Calculated properties

r2SCAN meta-GGA run on Mg2InPN4 in Pmn21, orthorhombic finished: total (electronic + ionic) dielectric constant = 9.2
r2SCAN meta-GGA run on chalcopyrite-type LiPN2 finished: total (electronic + ionic) dielectric constant = 8.7
r2SCAN meta-GGA run on Ag8SF6 in R-3, rhombohedral finished: total (electronic + ionic) dielectric constant = 12.1
r²SCAN and r²SCAN+rVV10 run on Ga2SnTe in I-42d, tetragonal finished: total (electronic + ionic) dielectric constant = 18.7
r2SCAN meta-GGA run on Na4OBr2 in I4/mmm finished: total (electronic + ionic) dielectric constant = 8.2
r²SCAN and r²SCAN+rVV10 run on Bi(HSeO3)(SeO3) in Cc, monoclinic finished: total (electronic + ionic) dielectric constant = 13.9
r²SCAN and r²SCAN+rVV10 run on CdIn2Se4 in P-42m finished: total (electronic + ionic) dielectric constant = 10.3
r2SCAN meta-GGA run on Sr2Bi2O7 in Imma finished: total (electronic + ionic) dielectric constant = 18.6